Calculated properties

r2SCAN-D4//ωB97X-D3(BJ) gives the P(SiH3)⁻ + SiH3⁺ ion-pair channel of gas-phase P(SiH3)2 under electron impact (remark: not checked against measurements) a 0 K thermochemical threshold energy of 9.50 eV.